First-principles data

- TaN (WC prototype), (10-11) twin boundary, Cu interstitial, one solute atom per 0.90 nm²: GGA-PBEsol (remark: not checked against measurements) segregation energy from an interstitial site in bulk TaN (negative if bound) (most stable site) -2.76 eV